Formula; Space group; observed; Functional; Result
V4SnTe8; F-43m; -; PBEsol; "density 6.776 g/cm³; mean distance to the nearest neighbour 2.658 Å; lattice constant a 10.96 Å; mean distance from the Sn site to its 4 nearest neighbours 2.735 Å"
Ta2Zr2Ru; I4/mmm; -; PBEsol; "density 11.61 g/cm³; mean distance to the nearest neighbour 2.823 Å; lattice constant a 3.141 Å; lattice constant c 18.71 Å; mean distance from the Zr site to its 8 nearest neighbours 3.060 Å"
GePtZr; P63mc; -; r2SCAN; "density 11.05 g/cm³; mean distance to the nearest neighbour 2.628 Å; lattice constant a 4.297 Å; lattice constant c 6.743 Å; shortest distance from Pt to another atom 2.576 Å"
Ir2MoV; P4/mmm; -; r2SCAN; "density 15.54 g/cm³; mean distance to the nearest neighbour 2.680 Å; lattice constant a 2.741 Å; lattice constant c 7.558 Å; mean distance from the Mo site to its 12 nearest neighbours 2.750 Å"
MoSe2; R-3m; MoSe2 (2H, P63/mmc): density 6.9 g/cm³; r2SCAN+rVV10; "density 6.944 g/cm³; mean distance to the nearest neighbour 2.545 Å; lattice constant a 3.288 Å; lattice constant c 19.45 Å; mean distance from the Mo site to its 6 nearest neighbours 2.545 Å"
ordered Mo0.5W0.5Fe4; Cmmm; -; r2SCAN; "density 9.748 g/cm³; mean distance to the nearest neighbour 2.500 Å; lattice constant a 4.120 Å; lattice constant b 14.58 Å; lattice constant c 4.120 Å; mean distance from Mo to its 14 nearest neighbours 2.727 Å"
In2LiRh; Fm-3m; -; r2SCAN; "density 8.348 g/cm³; mean distance to the nearest neighbour 2.799 Å; lattice constant a 6.464 Å; mean distance from the Rh site to its 8 nearest neighbours 2.799 Å"
Ge3S6Se2Si; P1; -; r2SCAN+D3(BJ); "density 3.123 g/cm³; mean distance to the nearest neighbour 2.214 Å; lattice constant a 6.059 Å; lattice constant b 6.167 Å; lattice constant c 8.608 Å; mean distance from Si to its 4 nearest neighbours 2.176 Å"
Cd4Zn2Se2Te3S; P1; -; HSE06; "density 5.472 g/cm³; mean distance to the nearest neighbour 2.542 Å; lattice constant a 7.092 Å; lattice constant b 7.527 Å; lattice constant c 7.530 Å; mean distance from Te to its 4 nearest neighbours 2.784 Å"
Au3GeSr2; R-3m; -; PBEsol; "density 10.58 g/cm³; mean distance to the nearest neighbour 2.963 Å; lattice constant a 5.802 Å; lattice constant c 13.54 Å; mean distance from the Au site to its 12 nearest neighbours 3.102 Å"
AlGeRu4Zn2; P4/mmm; -; r2SCAN; "density 9.882 g/cm³; mean distance to the nearest neighbour 2.581 Å; lattice constant a 4.226 Å; lattice constant c 5.973 Å; mean distance from the Al site to its 8 nearest neighbours 2.600 Å"
AgAlCdSe3; Cm; -; r2SCAN; "density 5.144 g/cm³; mean distance to the nearest neighbour 2.466 Å; lattice constant a 13.90 Å; lattice constant b 4.094 Å; lattice constant c 6.108 Å; β of the conventional cell 116.0 °"
RuTi2; I4/mmm; -; r2SCAN; "density 7.161 g/cm³; mean distance to the nearest neighbour 2.646 Å; lattice constant a 3.076 Å; lattice constant c 9.643 Å; mean distance from the Ti site to its 14 nearest neighbours 2.895 Å"
BaCoO8Si2Sr2; P-3m1; -; HSE06; "density 4.990 g/cm³; mean distance to the nearest neighbour 1.849 Å; lattice constant a 5.511 Å; lattice constant c 7.030 Å; mean distance from the Co site to its 6 nearest neighbours 2.104 Å"
Al4NbRhTi2; Pmmm; -; r2SCAN; "density 5.355 g/cm³; mean distance to the nearest neighbour 2.727 Å; lattice constant a 3.853 Å; lattice constant b 4.023 Å; lattice constant c 7.991 Å; mean distance from the Rh site to its 12 nearest neighbours 2.754 Å"
As2Ga2In3P3; R3m; -; PBEsol; "density 4.965 g/cm³; mean distance to the nearest neighbour 2.467 Å; lattice constant a 4.086 Å; lattice constant c 50.42 Å; mean distance from the As site to its 4 nearest neighbours 2.580 Å"
Bi2ClInTe4; C2/m; -; PBEsol; "density 7.018 g/cm³; mean distance to the nearest neighbour 2.958 Å; lattice constant a 14.04 Å; lattice constant b 4.280 Å; lattice constant c 10.08 Å; β of the conventional cell 122.6 °"
Cu4Ir3Pt; P4/mmm; -; r2SCAN; "density 16.21 g/cm³; mean distance to the nearest neighbour 2.632 Å; lattice constant a 2.677 Å; lattice constant c 14.67 Å; mean distance from the Cu site to its first shell of neighbours 2.760 Å"
ordered Hf0.5Zr0.5O2; I41/a; -; PBEsol; "density 8.438 g/cm³; mean distance to the nearest neighbour 2.060 Å; lattice constant a 5.048 Å; lattice constant c 10.31 Å; mean distance from Hf to its 4 nearest neighbours 2.056 Å; mean distance from Zr to its 4 nearest neighbours 2.078 Å"
Fr4Au4Se3S; Imm2; -; r2SCAN; "density 7.106 g/cm³; mean distance to the nearest neighbour 2.824 Å; lattice constant a 7.360 Å; lattice constant b 14.11 Å; lattice constant c 8.775 Å; mean distance from Se to its 2 nearest neighbours 2.437 Å"
TlCl; Cmcm; TlCl (Pm-3m): density 7 g/cm³ (288 to 298 K); r2SCAN+rVV10; "density 6.773 g/cm³; mean distance to the nearest neighbour 2.973 Å; lattice constant a 4.128 Å; lattice constant b 11.87 Å; lattice constant c 4.799 Å; mean distance from the Tl site to its 5 nearest neighbours 3.140 Å"
Al2AsGa2N2Sb; Pmm2; -; r2SCAN; "density 4.832 g/cm³; mean distance to the nearest neighbour 2.126 Å; lattice constant a 3.190 Å; lattice constant b 8.258 Å; lattice constant c 5.455 Å; mean distance from Al to its 2 nearest neighbours 1.846 Å"
HfSb4Sc2Ti4Zr; Amm2; -; r2SCAN; "density 6.978 g/cm³; mean distance to the nearest neighbour 2.861 Å; lattice constant a 5.647 Å; lattice constant b 5.647 Å; lattice constant c 15.49 Å; mean distance from Hf to its 5 nearest neighbours 2.917 Å"
Ti2TaSi3; P2/m; -; PBEsol; "density 6.904 g/cm³; mean distance to the nearest neighbour 2.679 Å; lattice constant a 4.683 Å; lattice constant b 2.775 Å; lattice constant c 6.685 Å; β of the conventional cell 92.20 °"